Simulation summary

Compound  Space group  System  Functional  Remark  Result
In2GaAlN4  P-42m  -3% biaxial strain in the (001) plane  MS-B86bl  -  energy relative to the unstrained cell 16.33 meV/atom; mean in-plane stress, positive in tension -6.611 GPa
potassium lithium copper bromide KLiCu2Br4  I222, No. 23  -  HSEsol  without LO-TO splitting  top optical phonon 312 cm-1
Ti4NbCo intermetallic  P4/mmm, No. 123  +4.5% shear deformation between [001] and [100]  GGA-PBEsol  -  lowest optical phonon at the zone centre (negative if imaginary) 84.53 cm⁻¹
Sr2RhZn intermetallic  R3m, No. 160  -  MACE-MPA-0 (machine-learned potential)  without LO-TO splitting  top optical phonon 200 cm-1
MoMn2Al intermetallic  Fm-3m, No. 225  biaxially strained by -4.5% in the (001) plane, cell otherwise fixed  PBEsol+SOC  -  density of states within about 0.2 eV of the Fermi level 0.814 states/eV per atom; largest spin moment on one atom 0.686 μB; largest orbital moment on one atom, in size 0.017 μB
TaNiTi2 intermetallic  P4/mmm, No. 123  -  mBEEF  -  density of states within about 0.2 eV of the Fermi level 0.791 states/eV per atom; mean Fermi velocity 2.573 10⁵ m/s
W3Rh5 intermetallic  Amm2, No. 38  at p = 1.5 GPa  GGA-PBEsol  -  density of states within about 0.2 eV of the Fermi level 0.784 states/eV per atom
In3PAsSb  P3m1  -  LDA  -  elastic constant C44 23.31 GPa; Poisson's ratio (Hill average) 0.308; Vickers hardness (empirical estimate) 3.848 GPa; longitudinal speed of sound in a polycrystal 4.047 km/s; transverse speed of sound in a polycrystal 2.133 km/s; elastic Debye temperature 233.1 K
titanium iridium cobalt germanide TiIrCoGe  I-4m2, No. 119  ε_[001] = +1%, uniaxial  HSE  -  calculated band gap 0.00 eV
BaCu2SnS3Se  P1, No. 1  -  PET-MAD-S 1.6 (machine-learned potential)  -  elastic Debye temperature 224.6 K
Sn2GeSi  P3m1, No. 156  -  GGA-PBEsol  -  volume 27.6 Å³/atom
YZnSi  I41md  on the lattice of LaZnSi  HSE  -  density of states within about 0.2 eV of the Fermi level 0.353 states/eV per atom
SrAg2PtGe  I4mm  -  GGA-PBEsol  -  lowest optical phonon at the zone centre (negative if imaginary) 80.65 cm⁻¹; resistivity from phonons at 300 K (in the basal plane) 24.73 μΩ cm; resistivity from phonons at 300 K (along c) 15.76 μΩ cm; electron-phonon coupling constant λ 0.418; electrons' mean free path at 300 K 7.575 nm
NiCuSn2 intermetallic  P-3m1, No. 164  -  GGA-PBEsol  -  volume 17.4 Å³/atom
calcium magnesium phosphide CaMg2P2  P-3m1, No. 164  -  HSE  -  calculated band gap 2.11 eV
CsRb3Tl2Ag2Te4  Pm, No. 6  keeping the CsRb3Tl2In2Te4 lattice  r²SCAN  -  lowest optical phonon at the zone centre (negative if imaginary) 13.25 cm⁻¹
In2GaAlAs4  Amm2  -  LDA  doubtful: it includes the strain energy of another functional's geometry  energy of formation -0.28 eV/atom
magnesium sulfide MgS  P3m1, No. 156  -  WC  -  calculated band gap 3.28 eV
hexagonal WC  -  (11-20) biaxial strain, ε = +1.5%  r²SCAN  -  density of states within about 0.2 eV of the Fermi level 0.124 states/eV per atom; energy relative to the unstrained cell 13.09 meV/atom; mean in-plane stress, positive in tension 13.22 GPa
beryllium cadmium zinc telluride BeCd2ZnTe4  R3m, No. 160  -  GGA-PBEsol  -  volume 29.4 Å³/atom
potassium calcium indium bromide KCa2InBr6  R3, No. 146  -  HSE  -  mean electron mass 0.72 m_e
CuAu2In intermetallic  P4/mmm, No. 123  -  SCAN  -  density of states within about 0.2 eV of the Fermi level 0.275 states/eV per atom; mean Fermi velocity 11.89 10⁵ m/s
gray As  R-3m  -3% uniaxial strain along [11-20]  LDA  -  lowest optical phonon at the zone centre (negative if imaginary) 141.6 cm⁻¹
Cs2SrZnBr6  Fm-3m  -  r2SCAN+rVV10  -  volume 34.4 Å³/atom
In5N3P2  R-3m, No. 166  -  PET-OMat-S (machine-learned potential)  -  shear modulus (Hill average) 42.73 GPa; Young's modulus (Hill average) 113.2 GPa; elastic constant C11 159.1 GPa; elastic constant C12 96.04 GPa; elastic constant C13 76.27 GPa; elastic constant C33 157.2 GPa
copper aluminum oxide CuAlO2  R-3m, No. 166  -  GGA-PBEsol  -  energy of formation -1.88 eV/atom
zircon-type LuVO4  -  ε_[001] = +1.2%, uniaxial  HSE06+BSE  doubtful  binding energy of the lowest direct exciton 1.038 eV; refractive index at 589 nm with excitons 2.201
Ag2AsS3  Imm2  -4.5% biaxial strain in the (100) plane  optB88-vdW  -  mean in-plane stress, positive in tension 0.429 GPa
WRe2S5Te  P3m1, No. 156  -  rVV10  -  bulk modulus 52 GPa
W3Te4  P63/m  -  PET-OMat-S (machine-learned potential)  -  volume 25.0 Å³/atom
gallium aluminum phosphide GaAl4P5  I-4, No. 82  (001) biaxial strain, ε = +0.8%  LDA  -  calculated band gap 1.38 eV
Au3In  Pm-3m  -  SG4  without LO-TO splitting  top optical phonon 142 cm-1